formula	case	theory	remark	mean Br-Zr ICOHP (added Br bonded to 1 Zr) [eV]	mean Br-Zr bond order ICOBI (added Br bonded to 1 Zr)
initially bare monoclinic ZrO2(-111), after adsorbing 0.8 HBr per nm²	1.33 nm² cell	r²SCAN+rVV10	from a provisional projection	-2.94	0.53